Simulation summary

We ran HSEsol on AlPbRh₄Sc₂ in No. 123 and found that its density of states within about 0.2 eV of the Fermi level is 0.242 states/eV per atom, its shear modulus (Hill average) is 91.02 GPa, its Young's modulus (Hill average) is 234.2 GPa, its elastic constant C11 is 292.5 GPa, its elastic constant C12 is 120.7 GPa and its elastic constant C13 is 139.3 GPa.
When zeta′-Au₅Sn (+3% biaxial strain in the (0001) plane) is calculated with optB88-vdW (remark: doubtful: the k-mesh, or the interpolation on it, may be too coarse), the density of states within about 0.2 eV of the Fermi level is 0.346 states/eV per atom.
We ran r2SCAN on CHf₂S MAX phase and found that its density of states within about 0.2 eV of the Fermi level is 0.170 states/eV per atom, its shear modulus (Hill average) is 134.0 GPa, its Young's modulus (Hill average) is 324.6 GPa, its elastic constant C11 is 344.7 GPa, its elastic constant C12 is 91.20 GPa and its elastic constant C13 is 114.7 GPa.
When CMn₂Si₂Y₂ in No. 12 (no spin) is calculated with MS-PBEl, the density of states within about 0.2 eV of the Fermi level is 0.686 states/eV per atom.
When palladium monotelluride in No. 216 is calculated with WC, the density of states within about 0.2 eV of the Fermi level is 0.822 states/eV per atom and the mean Fermi velocity is 7.271 10⁵ m/s.
When L10 RhTi is calculated with TM (remark: doubtful: the average over energy may be far from the value at the Fermi level itself, and can even change the other way), the density of states within about 0.2 eV of the Fermi level is 1.221 states/eV per atom.
We ran LDA on CrRb₃Se₄ in No. 217 and found that its density of states within about 0.2 eV of the Fermi level is 0.515 states/eV per atom, its spin polarisation near the Fermi level is 99.34 % and its largest spin moment on one atom is 1.007 μB.
We ran PBEsol on FeHf₂Si in No. 63 and found that its density of states within about 0.2 eV of the Fermi level is 0.486 states/eV per atom, its spin polarisation near the Fermi level is 9.54 % and its largest spin moment on one atom is 0.532 μB.
When Co₂Ru₃Si₅ in No. 166 is calculated with r2SCAN, the density of states within about 0.2 eV of the Fermi level is 0.341 states/eV per atom, the spin polarisation near the Fermi level is 63.97 % and the largest spin moment on one atom is 0.931 μB.
When Ba2NiPtSe6 in P-3m1 is calculated with WC, the density of states within about 0.2 eV of the Fermi level is 0.397 states/eV per atom.
We ran TM on MoTaV₄ in No. 65 and found that its density of states within about 0.2 eV of the Fermi level is 1.286 states/eV per atom.
When α-CW₂ in No. 164 is calculated with PBEsol, the density of states within about 0.2 eV of the Fermi level is 0.462 states/eV per atom, the mean Fermi velocity is 6.953 10⁵ m/s, the shear modulus (Hill average) is 168.1 GPa, the Young's modulus (Hill average) is 431.8 GPa, the elastic constant C11 is 541.5 GPa and the elastic constant C12 is 163.6 GPa. Experiment gives CW2 (β) a Young's modulus of 420 GPa.
When CoFe₅Mn₂ in No. 99 is calculated with HSE06, the density of states within about 0.2 eV of the Fermi level is 0.456 states/eV per atom, the spin polarisation near the Fermi level is -64.05 % and the largest spin moment on one atom is 3.383 μB.
When Al₂Ir₂MnNiSc₂ in No. 115 is calculated with BLYP, the density of states within about 0.2 eV of the Fermi level is 0.746 states/eV per atom, the spin polarisation near the Fermi level is -51.75 % and the largest spin moment on one atom is 2.015 μB.
We ran optPBE-vdW on ordered CaAl₁.₅Ga₂.₅ in No. 38 (+3% biaxial strain in the (010) plane) and found that its density of states within about 0.2 eV of the Fermi level is 0.248 states/eV per atom and its mean in-plane stress, positive in tension is 2.811 GPa.
When YHfTi2N4 in P2/m is calculated with optPBE-vdW, the density of states within about 0.2 eV of the Fermi level is 0.398 states/eV per atom.
When indium suboxide in No. 166 is calculated with rev-vdW-DF2 (remark: doubtful: it relaxed to a cell whose proportions differ from the given one's by over 8%), the density of states within about 0.2 eV of the Fermi level is 0.176 states/eV per atom.
We ran r2SCAN+SOC on Al₃EuMg in No. 119 and found that its density of states within about 0.2 eV of the Fermi level is 0.760 states/eV per atom, its largest spin moment on one atom is 6.470 μB and its largest orbital moment on one atom, in size is 0.341 μB.
We ran SG4 on Nb₂Si₃Zr₂ in No. 12 and found that its density of states within about 0.2 eV of the Fermi level is 0.444 states/eV per atom.
When Mn2FeCo in Amm2 (-0.5% biaxial strain in the (001) plane) is calculated with PBEsol, the density of states within about 0.2 eV of the Fermi level is 1.290 states/eV per atom, the energy relative to the unstrained cell is 0.974 meV/atom and the mean in-plane stress, positive in tension is -3.014 GPa.
When CuF₃Tl in No. 221 is calculated with LDA, the density of states within about 0.2 eV of the Fermi level is 0.355 states/eV per atom and the largest spin moment on one atom is 0.000 μB.
When Ir₃Mo₂Zn in No. 123 is calculated with PBEsol, the density of states within about 0.2 eV of the Fermi level is 0.545 states/eV per atom.
When Ba₂Mg₅Si₃ in No. 99 is calculated with PBEsol, the density of states within about 0.2 eV of the Fermi level is 0.338 states/eV per atom.
We ran PBEsol+U on AlOTi₂ in No. 194 and found that its density of states within about 0.2 eV of the Fermi level is 0.652 states/eV per atom.